a-Al<sub>2</sub>O<sub>3</sub>/a-In<sub>3</sub>GaZn<sub>2</sub>O<sub>8</sub> stack, O atom (bonded to 1 H at 1.00 Å and 2 Al at 1.80 to 1.83 Å; bonded to the added H; 2.0 Å into the amorphous Al2O3 from the interface) at an O vacancy with added 2 H (charge +4; 0.3 Å into the amorphous In3GaZn2O8 from the interface) in a stack | HSE06 ΔSCF (remark: atoms' shifts narrowly missed their lab check; one small model of the interface; includes a wider rearrangement of the stack; an unsure alignment; the passivant doesn't stay bonded at the defect; a lower structure may be missing) | core-level shift (CLS) of O 1s from its mean binding energy inside the pristine (defect-free) amorphous Al<sub>2</sub>O<sub>3</sub> 2.39 eV
SiO<sub>2</sub>-covered Si(001) (model #3), O atom (bonded to 2 Si at 1.62 to 1.65 Å with an angle of 134°; 3.0 Å from the defect's centre; 1.3 Å into the amorphous SiO2 from the interface) at a Si dangling bond (backed by three Si, a centre of the Pb family) with B in place of the Si (charge 0; 1.2 Å into the Si from the interface) in a stack | PBEsol ΔSCF on HSE06 geometries (remark: atoms' shifts narrowly missed their lab check; one small model of the interface) | XPS binding-energy shift of O 1s from the same atom's defect-free value -0.05 eV | O 1s initial-state shift referenced to the same atom without the defect -0.06 eV | final-state term of ΔE<sub>B</sub>(O 1s) relative to the same atom in the defect-free model 0.01 eV
a-HfO<sub>2</sub>/a-InGaZn<sub>4</sub>O<sub>7</sub> stack, O atom (bonded to 1 Ga at 1.89 Å, 2 Zn at 2.00 to 2.02 Å and 1 Hf at 2.32 Å; 2.8 Å from the defect's centre; 0.6 Å into the amorphous InGaZn4O7 from the interface) at an O vacancy with 2 N in place of 2 O beside it (charge 0; 1.1 Å into the amorphous InGaZn4O7 from the interface) in a stack | r2SCAN ΔSCF on HSE06 geometries (remark: atoms' shifts narrowly missed their lab check; one small model of the interface; includes a wider rearrangement of the stack) | core-level shift (CLS) of O 1s from its mean binding energy inside the pristine (defect-free) amorphous InGaZn<sub>4</sub>O<sub>7</sub> -0.54 eV
In-Ga-Zn oxide (amorphous, 1:1:2 metal atomic ratio), O atom (neighbours Zn at 1.91 Å (which has 4 O), Zn at 1.96 Å (5 O), Zn at 2.03 Å (4 O), Zn at 2.05 Å (4 O); 2.58 Å from the defect) at interstitial H (charge -1; as H on metal; nearest metals Zn at 1.8 Å, Zn at 1.8 Å, Zn at 2.5 Å, Zn at 2.7 Å and In at 3.0 Å) | r2SCAN ΔSCF (remark: not checked against measurements; a learned potential made the glass; usually not the lowest form at this charge; without the cell's charged background, about 0.2 eV higher per unit of positive charge) | E<sub>B</sub>(O 1s) − ⟨E<sub>B</sub>(O 1s, defect-free film)⟩ -0.31 eV